DFT results

gas-phase reaction SiH3(OPh) → SiH2 + phenol
functional: transition-state theory on CCSD(T)//PBE0-D3(BJ)
remark: not checked against measurements
log10 of the high-pressure-limit unimolecular rate constant k∞ in s⁻¹ at 200 °C: -22.8
log10 of the high-pressure-limit unimolecular rate constant k∞ in s⁻¹ at 300 °C: -16.4
log10 of the high-pressure-limit unimolecular rate constant k∞ in s⁻¹ at 400 °C: -11.9

HfZrO4 (space group Pc), Si on Hf's site next to Si on Hf's site, polar orthorhombic phase, Hf and Zr in alternate (001) planes, charge 0, atom: Si with 5 O at 1.70 to 1.87 Å, part of the defect
functional: r²SCAN ΔSCF
remark: such values missed their lab check; the frozen core may make Si's shifts 10 to 20% too large
Si 2p BE shift referenced to the silicon-on-hafnium defect with charge 0: -0.22 eV
initial-state Si 2p binding-energy shift with respect to the Si_Hf defect with charge 0: 0.02 eV
final-state contribution to the Si 2p core-level shift relative to Si on the Hf site in charge state 0: -0.24 eV

a-InGaZnO4 model prepared by cooling at 3 K/ps, Ga atom (bonded to 5 O; 2.93 Å from the defect) at interstitial H (charge +1; as a hydroxyl; nearest metals Zn at 2.4 Å, Zn at 2.4 Å, In at 2.5 Å, Ga at 2.6 Å and Ga at 2.9 Å)
functional: HSE06 on r²SCAN geometries
remark: such values missed their lab check; a learned potential made the glass; includes a lasting rearrangement of the glass
C_Q(⁷¹Ga): 19.0 MHz

clean (10-10) face of GaN, reaction Mg(C5H5)2(g) → MgC5H5* + C5H5* (dissociative adsorption; MgC5H5 goes to the N atom and C5H5 to the Ga atom) at two top atoms that surface each other across a trough (bare Ga and bare N), 1.32 nm² cell
functional: r²SCAN+rVV10
remark: crowded by its periodic images; the saddle covers only a later part of the step
transition-state interatomic distance of the Mg–N bond made in the reaction: 2.05 angstrom
transition-state interatomic distance of the C–Ga bond made in the reaction: 2.23 angstrom
length of the shortest of 5 scissile Mg–C bonds in the TS geometry: 2.68 angstrom
length of the longest of 5 scissile Mg–C bonds in the TS geometry: 4.73 angstrom
lower bound on the imaginary frequency of the transition state: 112 cm^-1

m-phase HfO2 (P21/c) with a titanium content of 18.8% of all cations, stress-free, one quasi-random Hf26Ti6O64 cell
functional: DFT (LDA)
remark: not checked against measurements
shortest lattice parameter of the pseudocubic cell: 4.994 angstrom
length of the middle pseudocubic axis: 5.089 angstrom
largest pseudocubic lattice parameter: 5.180 angstrom

Pd2In (space group Pnma), r2SCAN structure, axes b < a < c
functional: r²SCAN with spin–orbit coupling
product of bulk resistivity and electron mean free path for current along a, with constant mean free path: 22.9 ×10⁻¹⁶ Ω m²
b-axis ρ₀λ figure of merit in the constant-mean-free-path approximation: 11.2 ×10⁻¹⁶ Ω m²
product of bulk resistivity and electron mean free path for current along c, with constant mean free path: 10.2 ×10⁻¹⁶ Ω m²
product of bulk resistivity and electron mean free path ρ0λ (constant λ, conductivity averaged over directions): 13.0 ×10⁻¹⁶ Ω m²

AlN, Al on the N site, charge -1, spin 1/2, about Cs symmetry, nucleus: Al with 3 N at 1.89 to 1.90 Å and 1 Al at 2.25 Å, 2.25 Å from the atom with the most spin
functional: r²SCAN on HSE06 geometries
remark: the isotropic part lacks core polarization
²⁷Al isotropic hyperfine coupling constant: -27.4 MHz
²⁷Al anisotropic hyperfine constant b (A∥ = a + 2b): -1.25 MHz

3-atom Ru cluster on chlorinated monoclinic HfO2(-111), with 2.3 terminal Cl and 6.9 bridging Cl per nm², lowest form found, including any reaction with the surface
functional: r²SCAN+rVV10
remark: this method missed its lab check; may include a change of the surface itself; it reacts with the surface, and a lower structure may well be missing
binding energy per atom relative to isolated adatoms (positive = bound): 0.53 eV
formation energy per atom relative to the bulk metal: 2.55 eV
cohesive energy per atom of the adsorbed cluster, including its bonding to the surface, vs. free atoms (positive = bound): 4.12 eV

reaction Al(dmap)I* → AlI* + dmap* on Al-terminated θ-CuAl2(001), dmap: 1-dimethylamino-2-propoxide
functional: rev-vdW-DF2
remark: this method missed its lab check; DFT didn't follow the whole path
energy barrier for the surface reaction from the adsorbed initial state: 1.19 eV

interface-adjacent O vacancy in the SiO2/4H-SiC(1-100) heterostructure, 1.2 Å into the amorphous SiO2 from interface 2, at a site bonded to 2 Si
functional: DFT-HSE06
remark: one site in one model
net spin moment of the cell at charge 0: 0.00 μ_B
d_min(Si–Si) across the vacancy, q = 0: 2.53 angstrom

H-covered Si(001)-2×1 with unrebonded SB steps, reaction Si3H8(g) + H* → SiH3* + Si2H6(g) (exchange with a surface group; the molecule's Si atom gives one of its own H atoms to the leaving group, and takes the surface's) at a surface Si atom at a step's edge, 4.73 nm² cell
functional: RPBE//r²SCAN+rVV10
remark: not checked against measurements
energy barrier measured from the adsorbed state: 1.67 eV
transition-state energy relative to the separated reactants: 2.04 eV
barrier for the back reaction of the adsorbed products: 1.60 eV
maximum uphill energy along the full pathway through desorption, from any state to any later one: 2.04 eV

β-Si3N4, Cr at the Si position, net spin 1 μB at charge +1 and 2 μB at charge 0
functional: DFT-r2SCAN
remark: from an extrapolated curve; such values missed their lab check
Franck–Condon energy EFC in final charge state +1, from the ground-state geometry of initial charge state 0: 0.55 eV
Huang–Rhys factor for lattice relaxation after the charge-state change 0 → +1, evaluated in charge state +1: 6.5

bare Cu(111), reaction SiMe2(tBu)(NMe2) → SiMe2(tBu)* + NMe2* (SiMe2(tBu)(NMe2) = (tert-butyl)(dimethylamino)dimethylsilane), 0.88 nm² cell
functional: r²SCAN+rVV10
Si–N separation at the saddle point for the bond that breaks: 2.56 angstrom
lower bound on the imaginary frequency of the transition state: 160 cm^-1

columnar-ordered La-substituted wurtzite AlN (La on 25% of cation sites, filled columns parallel to the c axis), stress-free, Al36La12N48 cell
functional: DFT-r2SCAN
remark: the same calculation in r2SCAN+rVV10 missed its lab check
optical dielectric constant normal to the c-axis: 5.60
high-frequency relative permittivity ε∞ along c: 5.40

4H-SiC, Mg at the Si position, on the 2a site with 4 C neighbours at a mean 1.88 Å
functional: DD-RSH-CAM
minimum Mg–C interatomic distance in charge state +1: 2.11 angstrom
magnitude of the Mg displacement from its lattice site for defect charge +1: 0.05 angstrom
minimum Mg–C interatomic distance in charge state 0: 2.04 angstrom
magnitude of the Mg displacement from its lattice site for defect charge 0: 0.07 angstrom
minimum Mg–C interatomic distance in charge state -1: 2.06 angstrom
magnitude of the Mg displacement from its lattice site for defect charge -1: 0.05 angstrom

gaseous YCl2Br, name: bromodichloroyttrium
functional: ωB97M-V//ωB97X-D3(BJ)
E(cation, optimized) − E(cation, neutral geometry): -0.76 eV
change in anion energy upon geometry optimization from the neutral structure: -0.12 eV